Calculated properties

Q: What does B3LYP-D4/C-PCM give for the first intermediate in the aqueous cleavage of the B-N bond of B(NH2)(OH)-NHB(NH2)2 (a cluster model of boron nitride) by HF2⁻ (3 further explicit waters, etchant at 1 mol/L, associative path; at this point: adduct)?
A: The B-N distance (bond to the leaving group) is 1.495 Å, the B-F distance (new bond) is 1.446 Å and the angle between the new bond and the bond to the leaving group is 112 degrees.

Q: What does harmonic transition-state theory on rev-vdW-DF2 give for the reaction Ru(EtCp)2* → Ru(cyclo[C(CHCH3)CHCHCHCH])(EtCp)* + H* on Ru(0001) precovered with 5.0 O per nm² (1.59 nm² cell) (remark: this method missed its lab check on clean surfaces' barriers; the barrier may be too high, as the path starts above the reactants' lowest state; any barrier to entering the layer is left out; may be too fast, as any rise to the separated fragments isn't counted)?
A: The log10 of the reaction probability per collision from the gas (300 °C, if the layer doesn't block it) is 0.0.

Task: estimate the r2SCAN+rVV10 result for lutetium-doped tetragonal Hf0.5Zr0.5O2 (space group P42/nmc) with Lu on 6.25% of its cation sites and compensating vacancies on 1.56% of its O sites (clamped to the polar phase's (111) plane at 0% biaxial strain, in its own lowest orientation, one quasi-random Hf15Zr15Lu2O63 cell).
Answer: mean Born effective charge of Lu 3.93 e, mean Born effective charge of Hf 5.27 e, mean Born effective charge of Zr 5.38 e and mean Born effective charge of O -2.66 e

Q: What does r2SCAN-D4//ωB97X-D3(BJ) give for gaseous Ti(NMe2)2(OH) (name: bis(dimethylamido)(hydroxo)titanium) (remark: not checked against measurements; a ground state's spin is unsure)?
A: The adiabatic electron affinity is -0.02 eV and the anion vertical detachment energy is 0.22 eV.

Task: estimate the PBE0-D3(BJ)/SMD//B3LYP-D4 result for the cleavage of the Ge–O bond by HF in water for the Ge(OH)3-OSiH3 cluster model of oxidized SiGe (3 further explicit waters, etchant at 1 mol/L, associative path) (remark: this method missed its lab check; the change with temperature is unreliable).
Answer: log10 of the Eyring rate per bond in s⁻¹ (80 °C, 1 mol/L of etchant) 6.0

Q: What does r2SCAN+rVV10//rev-vdW-DF2 give for the reaction Ni(tmeda)Cl2* → Ni(CH3N(CH3)CH2CHN(CH3)CH3)Cl2* + H* on Si-terminated NiSi2(111) (tmeda: tetramethylethylenediamine) (remark: the same calculation in rev-vdW-DF2 missed its lab check; may be bound too weakly, as this method favours another spin; a much lower path may exist; it probably has a faster way to split)?
A: The activation barrier from the adsorbed reactant is 3.00 eV and the energy of the transition state relative to the gas-phase reactant is 1.64 eV.

Task: estimate the B2GP-PLYP-D3(BJ)//ωB97X-D3(BJ) result for dissociative electron ionisation of an isolated MoCl2(CO)2 molecule into MoCl2(CO)⁺, neutral CO and 2 outgoing electrons (remark: not checked against measurements).
Answer: thermochemical threshold energy at 0 K 10.04 eV

Q: What does transition-state theory on optB88-vdW//r2SCAN+rVV10 give for the reaction [CO2]H* + RuO4 → [CO2]ORuO2(OH)* at a full inhibitor layer of HCOOH (bound by HCOOH → CHO2* + ½ H2; 5.6 per nm²) on bare TiN(100) slab (1.78 nm² cell, gas at 10 Pa) (remark: not checked against measurements; its electronic state is in doubt; the adsorbed precursor is ionized, so this holds only at about one per cell; with estimated vibrations)?
A: The Arrhenius activation energy of the reaction from the adsorbed state (250 °C) is 0.57 eV and the log10 of the rate constant of the reaction from the adsorbed state in s⁻¹ (250 °C) is 5.3.

Task: estimate the RPBE//rev-vdW-DF2 result for the dissociation of adsorbed CH2C(CH)N into adsorbed CHC(CH)N and H on Mo(111).
Answer: activation barrier from the adsorbed reactant 0.92 eV

Q: What does r2SCAN with HSE06 band edges give for the Au_i defect in m-HfO2 (remark: a lower state may be missing; spin-orbit coupling matters here, and is left out; less sure for a partly filled d or f shell; the carriers may be the host's own; the host's gap may be too narrow)?
A: The transition level above valence band (+1/-1) is 3.67 eV and the transition level below conduction band (+1/-1) is 2.01 eV.

Q: What does r2SCAN meta-GGA give for Hf0.5Zr0.5O2:Gd (Pca2₁, 6.25% cation-site substitution, 1.56% of O sites vacant for charge balance) ((001) film at 0% biaxial strain, one quasi-random Hf15Zr15Gd2O63 cell, uniform polarization reversal with oxygen crossing the cation planes, through Pbcm) (remark: not checked against measurements)?
A: The switching barrier is 156.9 meV per formula unit, the energy of the reversed state relative to the start, with the dopants left in place is 4.1 meV per formula unit and the spontaneous polarization (half the charge switched along c) is 67.6 μC/cm².

Task: estimate the DFT (PBEsol) result for the band of the antisymmetric deformation of CH3 bonded to Si (6 modes per cell) at the reacting site after the step Si-H* + SiMe3(NMe2) → Si-SiMe3* + HNMe2 on Si0.5Ge0.5(100)-(2×1), with one H on each dimer atom (1.2 nm² cell) (remark: not checked against measurements; one random arrangement of the alloy; the product may have lower forms).
Answer: infrared intensity (per cell, field normal to the surface) 7.2 km/mol

Task: estimate the CCSD(T)//ωB97X-D3(BJ) result for the gas-phase dissociative electron attachment e⁻ + RuHCl2 → RuHCl⁻ + Cl (remark: not checked against measurements).
Answer: thermochemical threshold energy at 0 K 1.55 eV

Q: What does rev-vdW-DF2 give for CCOH adsorbed on Cu(111)?
A: The net Bader charge on the adsorbate is -0.44 e, the work function change on adsorption (one adsorbate per 0.9 nm²) is -0.34 eV and the highest harmonic wavenumber of the adsorbate is 3554 cm-1.

Task: estimate the HSE06 on r2SCAN geometries result for a Ga atom (bonded to 5 O; 3.83 Å from the defect) at an O vacancy (charge +2; the missing O was bonded to 1 Ga and 2 Zn; nearest metals Zn at 2.6 Å, Zn at 2.8 Å, Zn at 2.9 Å, Ga at 2.9 Å and Ga at 3.5 Å) in a-InGaZnO4 (remark: such values missed their lab check; a learned potential made the glass).
Answer: quadrupole coupling C_Q of ⁷¹Ga 19.8 MHz

Task: estimate the ωB97M-V//ωB97X-D3(BJ) result for the gas-phase dissociation Ni(iPr-amd)⁻ (rearranged) → Ni + iPr-amd⁻ (iPr-amd: N,N'-diisopropylacetamidinato) (remark: not checked against measurements; spin-contaminated; lacks the spin-orbit correction).
Answer: dissociation energy at 0 K 1.86 eV